Simulation summary

[r2SCAN+rVV10] GeSb₂Te₄ [I-4m2, No. 119] (remark: doubtful: it includes the strain energy of another functional's geometry): formation energy per atom = 0.0 eV/atom [measured: GeSb2Te4 (layered tetradymite-like, R-3m): formation enthalpy = -79.14 kJ/mol (298 K, silver-saturated, extrapolated from 455-505 K, EMF of galvanic cells)]
[GGA-PBE] TaSiCSn [P3m1] (remark: doubtful: it includes the strain energy of another functional's geometry): formation energy per atom = 0.6 eV/atom
[MACE-MPA-0 (machine-learned potential)] Fe₂CoPdNi₄ [C2/m, No. 12]: formation energy per atom = 0.0 eV/atom
[DFT-LDA] Na₂MgC₂O₆ [R-3, No. 148]: formation energy per atom = -2.1 eV/atom